Computed values

hfac ligand loss on Ir(111) (Zn(C2H5)(hfac)* → Zn(C2H5)* + hfac*), hfac: hexafluoroacetylacetonate by rev-vdW-DF2 => Zn-O distance in the transition state (breaking bond) 2.31 Å, magnitude of the transition state's imaginary frequency (rigid slab) 39 cm-1, net Bader charge on the adsorbate in the transition state -0.62 e, zero-point correction to the forward barrier -0.02 eV